First-principles data

Formula & Symmetry & Case & Theory & Remark & N 1s binding-energy shift from the defect-free crystal in the initial-state approximation (average of 2 atoms 4.2 Å from the defect center) [eV] & Initial-state shift in N 1s core-electron binding energy (ΔCEBE) from its perfect-crystal value, for a single atom 5.7 Å from the defect center [eV] \\
\hline
wurtzite aluminum nitride & P63mc & germanium–hafnium defect pair (Ge_Al–Hf_Al), q = 0 & r2SCAN & such values missed their lab check & -0.59 & -0.28 \\